{"formula": "WNbS4", "sg": "P-6m2", "xc": "PBE+D3(BJ)", "D_calc [g/cm^3]": 6.229, "average nearest-neighbor distance ⟨d_NN⟩ [Å]": 2.435, "a-axis length [Å]": 3.225, "length of lattice vector c [Å]": 11.99, "mean bond length between the Nb site and its 6 nearest neighbours [Å]": 2.449}
{"formula": "orthorhombic MoW3O12", "sg": "Pmm2", "case": "-1.6% biaxial strain in the (001) plane", "xc": "DFT (PBEsol)", "⟨σ_∥⟩ (tension positive) [GPa]": -6.719}
{"formula": "monoclinic Al2Sc3YN6", "sg": "Cm", "xc": "DFT (r2SCAN)", "computed minimum vertical band gap [eV]": 1.131}
{"formula": "zinc-blende GaN", "sg": "F-43m", "case": "at 3 GPa", "xc": "GW (G0W0@LDA)", "computed band gap [eV]": 2.89, "lab value": "GaN (zincblende, F-43m) at ambient pressure: band gap 3.3 eV (low temperature)"}
{"formula": "monoclinic Ge6TeSe5", "sg": "Cm", "case": "+1.2% uniaxial strain along [001]", "xc": "DFT (PBEsol)", "computed band gap [eV]": 0.21}
{"formula": "rhombohedral Ga2InScO6", "sg": "R3", "case": "+1.5% biaxial strain in the (0001) plane", "xc": "HSEsol", "computed minimum vertical band gap [eV]": 4.352}
{"formula": "tetragonal YSiGeNbSe8", "sg": "I-4m2", "xc": "DFT (PBE)", "formation energy per atom [eV/atom]": -0.57}
{"formula": "tetragonal GaScBa2O4F2", "sg": "I4/mmm", "xc": "DFT (r2SCAN)", "volume [Å3/atom]": 13.7}
{"formula": "CsMgFeF6", "sg": "Imma", "xc": "PBE+U", "formation energy per atom [eV/atom]": -3.22}
{"formula": "orthorhombic Ge5Si7", "sg": "Pmm2", "xc": "DFT (PBEsol)", "computed band gap [eV]": 0.34}
{"formula": "orthorhombic Pt3BaO6", "sg": "Cmmm", "xc": "LAK", "remark": "doubtful: it includes the strain energy of another functional's geometry", "formation energy per atom [eV/atom]": -1.16}
{"formula": "TiWCo6", "sg": "P4/mmm", "xc": "DFT (PBE)", "D_calc [g/cm^3]": 10.58, "average nearest-neighbor distance ⟨d_NN⟩ [Å]": 2.523, "a-axis length [Å]": 3.583, "length of lattice vector c [Å]": 7.154, "mean bond length between the W site and its 12 nearest neighbours [Å]": 2.524}
{"formula": "rhombohedral SnMg2GeO6", "sg": "R3", "case": "-0.8% uniaxial strain along [1-100]", "xc": "DFT (PBEsol)", "computed minimum vertical band gap [eV]": 3.314}
{"formula": "anti-K2NiF4-type Ca4As2O", "xc": "DFT (PBE)", "CBM effective mass [mₑ]": 0.25}
{"formula": "rhombohedral Hf2CO", "sg": "R-3m", "xc": "SevenNet-l3i5 (machine-learned potential)", "lowest zone-centre optic mode frequency (negative when imaginary) [cm⁻¹]": 107.4}
{"formula": "zinc-blende hafnium(IV) carbide", "xc": "rev-vdW-DF2", "remark": "without LO-TO splitting", "ω_max(Γ) [cm⁻¹]": 554}